Simulation summary

Compound & Space group & Case & Method & Remark & Result \\
\hline
product adduct in the gas-phase ligand-exchange reaction of WH(O)F3 with SiH4 to give WH2(O)F2 and SiH3F & - & spin singlet & ωB97X-D3(BJ) & - & entropy at 298 K and 1 bar relative to the separated reactants -122.9 J/(mol K); total Hirshfeld charge on the first reactant's atoms -0.17 e \\
wurtzite aluminum nitride & - & complex formed by scandium substituting for aluminum and a vacant nitrogen site (Sc_Al–Va_N), charge -2, spin 1/2, about C1 symmetry, nucleus: Al with 3 N at 1.93 to 1.96 Å, 2.77 Å from the atom with the most spin & r2SCAN on HSE06 geometries & the isotropic part lacks core polarization & isotropic ²⁷Al hyperfine coupling a -32.6 MHz; axial ²⁷Al hyperfine coupling b (A∥ = a + 2b) 6.26 MHz \\
4H-silicon carbide & P6_3mc & complex formed by sulfur substituting for carbon and vanadium substituting for silicon, S = 3/2 defect in 4H, Q = 0, occupying C_k and Si_k, ~Cs symmetry & PBEsol on HSE06 geometries & - & net spin on all the C atoms 0.41 electrons; net spin on all the S atoms 0.09 electrons; net spin on all the Si atoms 0.61 electrons; net spin on all the V atoms 1.88 electrons \\
the aqueous cleavage of the Ta-O bond of TaO(OH)2-OTaO(OH)2 (a cluster model of Ta2O5) by HF & - & 3 further explicit waters, etchant at 1 mol/L, a path on which the metal first binds the new group & B3LYP-D4/C-PCM & this method missed its lab check; the metal has fewer neighbors than in many solids, so may react far more easily than its film; the metal may hold too few waters; ωB97M-V's barriers on metals are below measured ones; forms with a further bridge, which can be much lower, were left out & Gibbs energy rise at 25 °C (between the two points that set ωB97M-V's barrier) 74.4 kJ/mol \\
rock-salt magnesium oxide & - & lead substituting for magnesium (Pb_Mg), charge +1, spin 1/2, about Oh symmetry, nucleus: O with 5 Mg at 2.02 to 2.16 Å and 1 Pb at 2.24 Å, 2.24 Å from the atom with the most spin, mean of 6 alike & PBEsol on HSE06 geometries & - & isotropic ¹⁷O hyperfine coupling a -66.0 MHz; axial ¹⁷O hyperfine coupling b (A∥ = a + 2b) -17.1 MHz; quadrupole coupling eQVzz/h of ¹⁷O -1.66 MHz; net spin on the atom (in its Voronoi cell) 0.107 electrons \\
rutile titanium dioxide & P4_2/mnm & silver substituting for titanium (Ag_Ti), charge -2, spin 1/2, about C2h symmetry, nucleus: Ti with 6 O at 1.81 to 2.03 Å, 2.95 Å from the atom with the most spin, mean of 2 alike & PBEsol on HSE06 geometries & hardly checked against measurements for such a metal & isotropic ⁴⁷Ti hyperfine coupling a 0.77 MHz; axial ⁴⁷Ti hyperfine coupling b (A∥ = a + 2b) 0.09 MHz \\
α-quartz silica & - & complex formed by aluminum substituting for silicon and hafnium substituting for silicon (Al_Si–Hf_Si), charge 0, spin 1/2, about C1 symmetry, nucleus: Si with 4 O at 1.60 to 1.62 Å, 4.75 Å from the atom with the most spin & DD-PBE0 on HSE06 geometries & HSE06, which gave the structure, may spread the hole too far & net spin on the atom (in its Voronoi cell) 0.000 electrons \\
the reaction SiH3CH3* → CH3* + SiH3* on Ru/Si-terminated CsCl-type RuSi(110) precovered with 3.1 PF3 per nm² & - & 0.97 nm² cell & r2SCAN+rVV10//rev-vdW-DF2 & not checked against measurements; it may split as it lands & reaction energy (each species adsorbed separately) 0.56 eV \\
O vacancy with 2 added H atoms near the amorphous HfO2/amorphous Al2O3 interface & - & 0.1 Å into the a-Al2O3 from interface 1 & r²SCAN & one site in one model; a lower structure may be missing; the passivant doesn't stay bonded at the defect; includes a wider rearrangement of the stack; not checked against measurements & binding energy (positive if bound) relative to 2 separate atoms of interstitial H 4.6 Å into the amorphous Al2O3 (Fermi level at the VBM of amorphous HfO2) 0.51 eV \\
(-111)-oriented monoclinic ZrO2 after surface hydroxylation (4.5 × 10¹⁴ OH/cm² in bridging sites) & - & O atom (in C4H13HfN2O; bonded to H and Hf, and to Zr of the surface) of the adsorbed product of the step O-Hf(NMe2)3* + H2O → O-Hf(NMe2)2(OH)* + HNMe2 (earlier: Hf(NMe2)4 binds at O-H and loses NMe2 as HNMe2), surface coverage 0.75 nm⁻² & r2SCAN+rVV10 & the product may have lower forms & bond length O-H 0.96 Å; bond length O-Hf 2.09 Å; bond length O-Zr (to the surface) 2.22 Å; height above the adsorbate-free surface's top heavy atom 0.9 Å \\
bare Ge(100) p(2×2) surface with tilted dimers & - & N atom (in C2H6N; bonded to 2 C, and to Ge of the surface) of the adsorbed product of the step Sn(NMe2)4 → Sn(NMe2)3* + NMe2*, surface coverage 0.78 nm⁻² & PBEsol ΔSCF on r2SCAN+rVV10 geometries & its lab check passed, but had no case like this; the product may have lower forms & core-level N 1s binding energy (from the vacuum level of the adsorbate-free surface, calibrated to one measured line) 402.76 eV \\
amorphous In-Ga-Zn oxide (In:Ga:Zn = 4:1:1) & - & O atom (bonded to 4 In; 3.46 Å from the defect) at interstitial H (charge +1; as a hydroxyl; nearest metals In at 2.7 Å, Zn at 2.7 Å, Zn at 2.8 Å, In at 2.8 Å and In at 2.9 Å) & r²SCAN & such values missed their lab check; a learned potential made the glass & quadrupole coupling C_Q of ¹⁷O 1.66 MHz; field-gradient asymmetry η 0.54 \\